monoclinic ordered Na<sub>0.5</sub>Li<sub>0.5</sub>Ta<sub>0.5</sub>Nb<sub>0.5</sub>O<sub>3</sub> in C2 | DFT-PBEsol (remark: doubtful: the cell and its end members may not have kept one structure) | energy of mixing from Li2TaNbO6 and Na2TaNbO6 in the C2 structure -3.119 meV/atom